| Formula | Theory | Pb-I distance (centre to ligand) [Å] | Intrinsic atomic orbital charge on the central Pb [e] | Bader charge on the central Pb [e] |
|---|---|---|---|---|
| gaseous PbI2 | PBE0-D3(BJ) | 2.804 | 0.52 | 0.89 |